First-principles data

W2OF8 [C2/m], neutral vacant F site (site 3 of 3), 33-atom host supercell, chemical potentials taken from the elemental phases
functional: LDA
remark: doubtful: it includes the strain energy of another functional's geometry
E_form: 5.41 eV

RbNbCl6(11-20) surface [R-3], 4.7 Å thick layer
functional: GGA-PBEsol
surface energy: 0.03 J/m²

SnSi4Ge4C [P1]
functional: HSE06
average volume per atom: 19.9 Å3/atom

YScCu2Ga2 [P-3m1]
functional: HSE12
calculated E_gap: 0.00 eV